Simulation summary

silver gallium vanadium oxide (AgGa3V2O10) in R-3m, no. 166 was studied in r2SCAN+rVV10, where its net magnetization equals 0.00 μ_B/atom.
intermetallic MnCo2Al4 in R-3m, no. 166 was studied in r2SCAN, where its net magnetization equals 0.00 μ_B/atom.